Calculated properties

formula	symmetry	functional	stiffness matrix element C44 [GPa]	Poisson's ratio from the Hill-averaged bulk and shear moduli	longitudinal acoustic velocity (polycrystalline average) [km s⁻¹]	transverse wave speed cT in a polycrystalline solid [km s⁻¹]	Debye temperature (elastic) [K]
In₂Li₄YCe	P4/mmm, tetragonal	MACE-MPA-0 (machine-learned potential)	37.56	0.211	4.354	2.636	315.9
GaCdIr₂	Fm-3m, cubic	PBEsol	75.84	0.364	4.458	2.058	280.3